Calculated properties

ωB97M-V/SMD//B3LYP-D4 gives the rupture of the Zr–N bond of ZrF₃-NHZr(OH)₃ (a molecular model of the oxidised surface of zirconium nitride) by the HF₂⁻ anion in water (3 further explicit waters, etchant at 1 mol/L, a path on which the metal first binds the new group) (remark: this method missed its lab check; the change with temperature is unreliable; another path, with a much lower barrier, may be taken instead; the metal has fewer neighbors than in many solids, so may react far more easily than its film; the metal may hold too few waters; ωB97M-V's barriers on metals are below measured ones; forms with a further bridge, which can be much lower, were left out) a Gibbs energy barrier at 80 °C (largest rise from the reactants or any minimum reached first) of 84.4 kJ/mol and a log10 of the Eyring rate per bond in s⁻¹ (80 °C, 1 mol/L of etchant) of 0.4.
ωB97M-V/SMD//B3LYP-D4 predicts that the aqueous cleavage of the Si-C bond of Si(OH)3-C(SiH3)3 (a cluster model of SiC or SiCO) by F⁻ (3 further explicit waters, etchant at 1 mol/L, associative path) (remark: this method missed its lab check; the change with temperature is unreliable) has a Gibbs energy barrier at 80 °C (largest rise from the reactants or any minimum reached first) of 87.7 kJ/mol and a log10 of the Eyring rate per bond in s⁻¹ (80 °C, 1 mol/L of etchant) of -0.1.
ωB97M-V/SMD//B3LYP-D4 predicts that the cleavage of the Hf–O bond by aqueous F⁻ in the Hf(OH)₃-OHf(OH)₃ cluster model of HfO₂ (no further explicit waters, etchant at 1 mol/L, a path on which the metal first binds the new group) (remark: this method missed its lab check; the change with temperature is unreliable; the metal has fewer neighbors than in many solids, so may react far more easily than its film; the metal may hold too few waters; with so few waters the separated reactants lie too high, so the etchant seems too reactive; ωB97M-V's barriers on metals are below measured ones; forms with a further bridge, which can be much lower, were left out) has a Gibbs energy barrier at 80 °C (largest rise from the reactants or any minimum reached first) of 114.5 kJ/mol and a log10 of the Eyring rate per bond in s⁻¹ (80 °C, 1 mol/L of etchant) of -4.1.
ωB97M-V/SMD//B3LYP-D4 predicts that the aqueous oxidation of the Si-H bond of Si-H on the dimer of a nine-atom cage cut from Si(100) and capped with H (a cluster model of silicon) by HO2⁻ (3 further explicit waters, etchant at 1 mol/L, multistep oxidation) (remark: this method missed its lab check; the change with temperature is unreliable; probably too high, as this functional overestimates saddles with a long O-O bond) has a Gibbs energy barrier at 80 °C (largest rise from the reactants or any minimum reached first) of 97.7 kJ/mol and a log10 of the Eyring rate per bond in s⁻¹ (80 °C, 1 mol/L of etchant) of -1.6.
ωB97M-V/SMD//B3LYP-D4 gives the aqueous oxidation of the Si-Si bond of Si(SiH3)(NH2)(OH)-SiH3 (a cluster model of silicon with nitrogen) by peracetic acid (3 further explicit waters, etchant at 1 mol/L, multistep oxidation) (remark: this method missed its lab check; the change with temperature is unreliable) a Gibbs energy barrier at 80 °C (largest rise from the reactants or any minimum reached first) of 52.8 kJ/mol and a log10 of the Eyring rate per bond in s⁻¹ (80 °C, 1 mol/L of etchant) of 5.1.
ωB97M-V/SMD//B3LYP-D4 gives the Si–Br bond-breaking reaction in water between HF and the Si(SiH₃)₃–Br cluster model of halogen-etched Si (no further explicit waters, etchant at 1 mol/L, direct path with no adduct) (remark: this method missed its lab check; the change with temperature is unreliable) a Gibbs energy barrier at 80 °C (largest rise from the reactants or any minimum reached first) of 154.7 kJ/mol and a log10 of the Eyring rate per bond in s⁻¹ (80 °C, 1 mol/L of etchant) of -10.0.
ωB97M-V/SMD//B3LYP-D4 gives Si nitride Si-N bond cleavage by HF₂⁻ (Si(OH)₃-NHSi(OH)₃ cluster, aqueous phase) (3 further explicit waters, etchant at 1 mol/L, associative path) (remark: this method missed its lab check; the change with temperature is unreliable; ωB97M-V's Si-N barriers are far below those from measured etch rates) a Gibbs energy barrier at 80 °C (largest rise from the reactants or any minimum reached first) of 57.0 kJ/mol and a log10 of the Eyring rate per bond in s⁻¹ (80 °C, 1 mol/L of etchant) of 4.4.
ωB97M-V/SMD//B3LYP-D4 predicts that the aqueous cleavage of the Si-Cl bond of Si(OSiH3)3-Cl (a cluster model of SiO2 with leftover Cl) by F⁻ (3 further explicit waters, etchant at 1 mol/L, associative path) (remark: this method missed its lab check; the change with temperature is unreliable; rough, as its top isn't a saddle) has a Gibbs energy barrier at 80 °C (largest rise from the reactants or any minimum reached first) of 54.8 kJ/mol and a log10 of the Eyring rate per bond in s⁻¹ (80 °C, 1 mol/L of etchant) of 4.8.